We ran r²SCAN on substitutional Se on the Ge site (Se(Ge)) in kesterite-type Cu₂ZnGeS₄ (substituted fraction x = 1/4) and found that its lattice constant a is 5.338 angstrom, its cell parameter along the c axis is 10.57 angstrom, its average distance from the dopant site to its 4 nearest neighbors is 2.453 angstrom and its atomic volume change ΔΩ/Ω<sub>0</sub> is 1.632 %.
When S substituting for O (3-fold site) in ZnMoO4 (P2/c) (1 in 32) is calculated with r²SCAN, the lattice constant a is 4.729 angstrom, the lattice constant b is 5.799 angstrom, the cell parameter along the c axis is 4.903 angstrom, the average distance from the dopant site to its 3 nearest neighbors is 2.331 angstrom and the atomic volume change ΔΩ/Ω<sub>0</sub> is 2.794 %.
We ran r²SCAN on AgF2 (I4/mcm) and found that its lattice constant a is 5.534 angstrom, its cell parameter along the c axis is 10.83 angstrom, its ρ is 5.843 g/cm3, its average distance from each atom to its closest neighbor is 2.048 angstrom and its min. internuclear distance is 1.972 angstrom. Measurements on AgF2 (Pbca) find a density of 5.942 g/cm³ (293 K).
When DyAu₂Al₂ intermetallic (P4/nmm) is calculated with GGA-PBEsol, the lattice constant a is 4.310 angstrom, the cell parameter along the c axis is 10.44 angstrom, the ρ is 10.45 g/cm3, the average distance from each atom to its closest neighbor is 2.663 angstrom and the min. internuclear distance is 2.455 angstrom.
We ran r²SCAN on Hg2Zn3Se4Te (R3m) and found that its lattice constant a is 4.208 angstrom and its cell parameter along the c axis is 51.93 angstrom.
We ran r²SCAN on La<sub>10</sub>In<sub>3</sub>Sb<sub>3</sub> (P-62m) and found that its lattice constant a is 9.547 angstrom and its cell parameter along the c axis is 6.916 angstrom.
When iodine-site tellurium (site 2 of 2) in rhombohedral K₂NaYI₆ (R3, #146) (substituted fraction x = 1/18) is calculated with HSE, the lattice constant a is 8.457 angstrom, the cell parameter along the c axis is 21.57 angstrom, the average distance from the dopant site to its 4 nearest neighbors is 3.392 angstrom and the atomic volume change ΔΩ/Ω<sub>0</sub> is 0.335 %.
We ran r²SCAN on FeCo<sub>2</sub>Pt<sub>3</sub>Ni<sub>2</sub> (P4mm) and found that its lattice constant a is 2.742 angstrom, its cell parameter along the c axis is 13.60 angstrom, its ρ is 14.23 g/cm3, its average distance from each atom to its closest neighbor is 2.542 angstrom and its min. internuclear distance is 2.397 angstrom.
When a sheet of ordered Hf<sub>0.8</sub>Zr<sub>0.2</sub>S<sub>1.6</sub>Te<sub>0.4</sub> is calculated with r²SCAN, the lattice constant a is 3.729 angstrom, the lattice constant b is 32.12 angstrom and the thickness d from the bottommost to the topmost atom is 4.057 angstrom.
We ran r²SCAN on YInO3 (P63cm) and found that its lattice constant a is 6.294 angstrom and its cell parameter along the c axis is 12.29 angstrom. As measured, it has a = 6.26, c = 12.249 Å (hexagonal YMnO3 type).
When the Te<sub>S</sub> defect (site 2 of 3) in AgCu<sub>2</sub>PS<sub>4</sub> (Pmn2<sub>1</sub>) (1 out of 16) is calculated with HSE, the lattice constant a is 7.784 angstrom, the lattice constant b is 6.334 angstrom, the cell parameter along the c axis is 6.286 angstrom, the average distance from the dopant site to its 4 nearest neighbors is 2.560 angstrom and the atomic volume change ΔΩ/Ω<sub>0</sub> is 2.509 %.
When Ti<sub>3</sub>NbGe<sub>5</sub>Si<sub>3</sub> (P2) is calculated with r²SCAN, the lattice constant a is 4.940 angstrom, the lattice constant b is 8.502 angstrom and the cell parameter along the c axis is 5.002 angstrom.
When the Hf<sub>Zr</sub> defect in ZrNi<sub>2</sub>Si<sub>2</sub> (P4/nmm) (1 out of 8) is calculated with r²SCAN, the lattice constant a is 3.805 angstrom, the cell parameter along the c axis is 9.301 angstrom, the average distance from the dopant site to its 16 nearest neighbors is 2.951 angstrom and the atomic volume change ΔΩ/Ω<sub>0</sub> is -0.235 %.
When LaHCl2 (Cmcm) is calculated with HSE06+D3, the lattice constant a is 4.028 angstrom, the cell parameter along the c axis is 13.17 angstrom, the ρ is 3.783 g/cm3, the average distance from each atom to its closest neighbor is 2.623 angstrom and the mean H–neighbor distance (3 nearest neighbors) is 2.326 angstrom.
We ran rVV10 on the Mo<sub>Zr</sub> defect in ordered Zr<sub>0.5</sub>Ti<sub>0.5</sub>Te<sub>2</sub> (P2/m) (1 out of 4) and found that its lattice constant a is 6.689 angstrom, its lattice constant b is 3.882 angstrom, its cell parameter along the c axis is 6.734 angstrom, its average distance from the dopant site to its 6 nearest neighbors is 2.836 angstrom and its atomic volume change ΔΩ/Ω<sub>0</sub> is -1.871 %.
When BaYMnS4 (P21/m) is calculated with GGA-PBEsol, the lattice constant a is 6.457 angstrom, the lattice constant b is 6.104 angstrom and the cell parameter along the c axis is 8.453 angstrom.
When the Ge<sub>Ga</sub> defect in wurtzite-derived beta-CuGaO<sub>2</sub> (1 out of 8) is calculated with r²SCAN, the lattice constant a is 5.368 angstrom, the lattice constant b is 6.547 angstrom, the cell parameter along the c axis is 5.383 angstrom, the average distance from the dopant site to its 4 nearest neighbors is 1.780 angstrom and the atomic volume change ΔΩ/Ω<sub>0</sub> is 0.444 %.
When the Mg<sub>Bi</sub> defect in Sc<sub>4</sub>ZrNi<sub>2</sub>Bi (Fmmm) (1 out of 4) is calculated with r²SCAN, the lattice constant a is 9.805 angstrom, the lattice constant b is 9.807 angstrom, the cell parameter along the c axis is 13.71 angstrom, the average distance from the dopant site to its 10 nearest neighbors is 3.134 angstrom and the atomic volume change ΔΩ/Ω<sub>0</sub> is 0.545 %.
We ran HSE on Cl substituting for Br in a sheet of Sr2SeBr2 (1 in 14) and found that its lattice constant a is 4.503 angstrom, its thickness d from the bottommost to the topmost atom is 6.765 angstrom, its average distance from the dopant site to its 3 nearest neighbors is 2.896 angstrom and its per-atom area change ΔA/A<sub>0</sub> is -0.246 %.
When the Bi<sub>Ge</sub> defect (site 1 of 3) in Ge<sub>5</sub>Si<sub>7</sub> (P2) (1 out of 10) is calculated with r²SCAN, the lattice constant a is 5.591 angstrom, the lattice constant b is 5.593 angstrom, the cell parameter along the c axis is 8.787 angstrom, the average distance from the dopant site to its 4 nearest neighbors is 2.672 angstrom and the atomic volume change ΔΩ/Ω<sub>0</sub> is 2.684 %.
When the Pb<sub>Ga</sub> defect in MgIr<sub>4</sub>Zn<sub>2</sub>Ga (P4/mmm) (1 out of 4) is calculated with r²SCAN, the lattice constant a is 4.310 angstrom, the cell parameter along the c axis is 6.089 angstrom, the average distance from the dopant site to its 8 nearest neighbors is 2.697 angstrom and the atomic volume change ΔΩ/Ω<sub>0</sub> is 2.196 %.
We ran r²SCAN on TiNb<sub>4</sub>C<sub>4</sub> (I4/m) and found that its lattice constant a is 7.019 angstrom and its cell parameter along the c axis is 4.484 angstrom.
When the Si<sub>In</sub> defect (site 1 of 8) in ordered InP<sub>0.5</sub>As<sub>0.5</sub> (Cm) (1 out of 16) is calculated with r²SCAN, the lattice constant a is 13.97 angstrom, the lattice constant b is 4.264 angstrom, the cell parameter along the c axis is 14.61 angstrom, the average distance from the dopant site to its 4 nearest neighbors is 2.384 angstrom and the atomic volume change ΔΩ/Ω<sub>0</sub> is -1.088 %.
When Ga substituting for Zn in FrZnAs (P-6m2) (1 in 12) is calculated with r²SCAN, the lattice constant a is 4.260 angstrom, the cell parameter along the c axis is 6.105 angstrom, the average distance from the dopant site to its 3 nearest neighbors is 2.457 angstrom and the atomic volume change ΔΩ/Ω<sub>0</sub> is 0.789 %.